Simulation summary

Calculations on an O atom (bonded to 1 In and 2 Ga at 1.83 to 2.10 Å) in amorphous indium gallium oxide with an atomic In:Ga ratio of 1:1 (defect-free, melt-quenched sample 4) with r2SCAN meta-GGA (remark: such values missed their lab check; a learned potential made the glass) yield an oxygen-17 quadrupolar coupling C_Q of 6.33 MHz and a η (EFG) of 0.47.
Calculations on an O atom (bonded to 1 In, 1 Ga and 1 Zn at 1.85 to 2.07 Å) in amorphous InGaZnO4 of low density (4.75 g/cm³) (defect-free, quenched sample 4) with r2SCAN meta-GGA (remark: such values missed their lab check; a learned potential made the glass) yield an oxygen-17 quadrupolar coupling C_Q of 3.80 MHz and a η (EFG) of 0.72.
With r2SCAN meta-GGA, we obtain for an O atom (bonded to 3 Ga; to 2 Ga and 1 Zn without the defect; 1.63 Å from the defect) at an O vacancy (charge +2; the missing O was bonded to 3 Ga; nearest metals Ga at 2.0 Å, Ga at 2.2 Å, Ga at 2.4 Å, Zn at 3.1 Å and Ga at 3.1 Å) in amorphous gallium zinc oxide with an atomic Ga:Zn ratio of 2:1 (remark: such values missed their lab check; a learned potential made the glass) an oxygen-17 quadrupolar coupling C_Q of 6.48 MHz and a η (EFG) of 0.38.
With LAK on r2SCAN geometries, we obtain for an O atom (bonded to 2 In and 2 Zn; 3.40 Å from the defect) at an O vacancy (charge 0; the missing O was bonded to 2 In and 3 Zn; nearest metals Zn at 1.7 Å, In at 2.0 Å, Zn at 2.2 Å, Zn at 2.6 Å and In at 2.6 Å) in amorphous indium zinc oxide with an atomic In:Zn ratio of 1:1 (remark: such values missed their lab check; a learned potential made the glass) an oxygen-17 quadrupolar coupling C_Q of -2.11 MHz.